{"compound": "Ba₂Sr₃Pd (100)", "space_group": "Immm, orthorhombic", "system": "film 11.0 angstroms in thickness", "method": "HSE", "calculated E_gap [eV]": 0.00}
{"compound": "Ti3NiAgAl", "space_group": "I4/mmm", "method": "HSE", "calculated E_gap [eV]": 0.00}
{"compound": "Mg₄Au₃As", "space_group": "R3̄m, rhombohedral", "method": "HSE", "calculated E_gap [eV]": 0.00}
{"compound": "KSnF3", "space_group": "R-3", "system": "(10-11) surface, 5.3 Å film", "method": "HISS", "calculated E_gap [eV]": 5.29}
{"compound": "ordered Hf₀.₇₅Zr₀.₂₅SeH₂", "space_group": "R3m, rhombohedral", "method": "HSE", "calculated E_gap [eV]": 1.07}
{"compound": "germanium monotelluride", "space_group": "P4/m, tetragonal", "method": "HISS", "calculated E_gap [eV]": 0.00, "measured": "GeTe (amorphous): optical gap = 0.5 eV (300 K, photon energy where absorption coefficient is 100 cm-1, optical absorption)"}
{"compound": "Nb₂Sn₃Pb", "space_group": "Fdd2, orthorhombic", "method": "HSE", "calculated E_gap [eV]": 0.00}
{"compound": "CaVGe₃ (112̄0)", "space_group": "P6₃/mmc, hexagonal", "system": "film 9.2 angstroms in thickness", "method": "GGA-PBEsol", "calculated E_gap [eV]": 0.00}
{"compound": "Ga₃N₂P", "space_group": "P3m1, trigonal", "method": "HSE12", "calculated E_gap [eV]": 0.00}
{"compound": "ordered Sn₀.₂₅Ge₀.₇₅ (112̄0)", "space_group": "R3m, rhombohedral", "system": "H-passivated thin film, t = 4.2 Å", "method": "GGA-PBEsol", "calculated E_gap [eV]": 1.61}
{"compound": "ordered Sr₀.₅Ca₀.₅CuP (112̄0)", "space_group": "P3̄m1, trigonal", "system": "film 8.0 angstroms in thickness", "method": "HSE", "calculated E_gap [eV]": 1.34}
{"compound": "NbMoS₂Se₂", "space_group": "C2/m, monoclinic", "system": "nanosheet, 2 monolayers", "method": "rVV10", "calculated E_gap [eV]": 0.00}
{"compound": "HfNbSn (001)", "space_group": "I4/mmm, tetragonal", "system": "film 7.6 angstroms in thickness", "method": "HSE", "calculated E_gap [eV]": 0.00}
{"compound": "Zn₄SbP₃I₄", "space_group": "Cm, monoclinic", "method": "HSE06+D3(BJ)", "calculated E_gap [eV]": 0.50}
{"compound": "IrSiTe (001)", "space_group": "P2₁/c, monoclinic", "system": "film 14.5 angstroms in thickness", "method": "GGA-PBEsol", "calculated E_gap [eV]": 0.00}
{"compound": "Ta2Ag", "space_group": "P-1", "method": "HSE", "calculated E_gap [eV]": 0.00}
{"compound": "MgZrPd₂ (110)", "space_group": "Fm3̄m, cubic", "system": "film 6.9 angstroms in thickness", "method": "HSE", "calculated E_gap [eV]": 0.00}
{"compound": "CsBiSTe", "space_group": "R3m", "system": "(11-20) surface, 8.7 Å film", "method": "sX-LDA", "calculated E_gap [eV]": 2.04}
{"compound": "Ba3Al4", "space_group": "Immm", "system": "(100) surface, 11.4 Å film", "method": "HSE", "calculated E_gap [eV]": 0.00}
{"compound": "CdSbO₂F", "space_group": "P2₁/m, monoclinic", "system": "nanosheet, 1 layer thick", "method": "HSE06+D3", "calculated E_gap [eV]": 3.47}
{"compound": "Sc₂BiSbO₈ (100)", "space_group": "Cmmm, orthorhombic", "system": "film 10.0 angstroms in thickness", "method": "HISS", "remark": "doubtful: the run may have ended in a false, metastable or unconverged electronic or spin state", "calculated E_gap [eV]": 0.00}
{"compound": "CaRhSi (100)", "space_group": "P4/nmm, tetragonal", "system": "film 8.2 angstroms in thickness", "method": "HSE", "calculated E_gap [eV]": 0.00}
{"compound": "Y₂Pt₂GaSn₂", "space_group": "P1, triclinic", "method": "r²SCAN", "calculated E_gap [eV]": 0.00}
{"compound": "ordered Rb₀.₇₅K₁.₂₅PdSSe", "space_group": "P1, triclinic", "method": "AM05", "calculated E_gap [eV]": 0.90}